Calculated properties

When Cu₄MnSi₂S₇ (C2) is calculated with r2SCAN, the VB1–VB2 splitting in the spin channel of the VBM is 0.01 eV. When Ca₃Ac₂PuN₆ (C2/m) is calculated with r2SCAN, the VB1–VB2 splitting in the spin channel of the VBM is 0.48 eV. We ran r2SCAN on Lu₅Re₂O₁₂ (C2/m) and found that its VB1–VB2 splitting in the spin channel of the VBM is 0.27 eV. We ran r2SCAN+rVV10 on CsK2PdO2 (Pnnm) and found that its VB1–VB2 splitting in the spin channel of the VBM is 0.00 eV. When NdUH₂Br₄ (P6̄m2) is calculated with r2SCAN+rVV10, the VB1–VB2 splitting in the spin channel of the VBM is 0.01 eV. When Cs₃La₂NpS₆ (C2/m) is calculated with r2SCAN+rVV10, the VB1–VB2 splitting in the spin channel of the VBM is 0.00 eV. When KNa₂NpF₆ (R3) is calculated with r2SCAN, the VB1–VB2 splitting in the spin channel of the VBM is 0.12 eV. We ran r2SCAN on NaFeVS3 (P21/m) and found that its VB1–VB2 splitting in the spin channel of the VBM is 0.10 eV.